1. Mo2Al3 [I4/mmm, no. 139], external pressure of 6 GPa: DFT-r2SCAN volume 14.7 Å³/atom
2. MgNi2O3 [Immm, no. 71]: DFT-HSE06 largest spin moment on one atom 1.727 μB
3. MnFePtCo [Imm2, no. 44]: DFT-r2SCAN calculated band gap 0.00 eV
4. InHF2 [P63/mmc, no. 194]: DFT-r2SCAN elastic constant C13 21.10 GPa, elastic constant C33 21.75 GPa, elastic constant C44 0.67 GPa, longitudinal speed of sound in a polycrystal 2.690 km/s
5. ordered K1.5Rb1.5H2Cl [C2, no. 5]: BLYP+D3 calculated band gap 3.69 eV
6. Mg3SnSe2Te2 [R3m, no. 160]: DFT-r2SCAN mean electron mass 0.25 m_e
7. Ti2Co3NiSi4 [C222, no. 21]: DFT-PBEsol lowest optical phonon at the zone centre (negative if imaginary) 105.6 cm⁻¹
8. ordered Cd0.5Hg0.5GeP1.5As0.5 [P1, no. 1]: PET-OMat-S (machine-learned potential) shear modulus (Hill average) 32.03 GPa, Young's modulus (Hill average) 81.50 GPa, Poisson's ratio (Hill average) 0.272, longitudinal speed of sound in a polycrystal 4.342 km/s, transverse speed of sound in a polycrystal 2.430 km/s, elastic Debye temperature 279.3 K
9. NbW2Al6 [C222, no. 21], external pressure of 6 GPa: DFT-PBEsol volume 15.0 Å³/atom
10. CaMg2Hf9C3 [P-3m1]: MACE-MPA-0 (machine-learned potential) volume 19.0 Å³/atom
11. HfZr2VN4 [Cm, no. 8]: PBEsol+DMFT largest lasting moment of a d shell in the paramagnet 1.989 μB, largest instantaneous moment of a d shell 2.452 μB
12. SrSnO3 [Imma, no. 74], (100) in-plane biaxial strain of +1%: DFT-PBEsol (remark: doubtful) hole mass (harmonic mean over directions) 1.683 m_e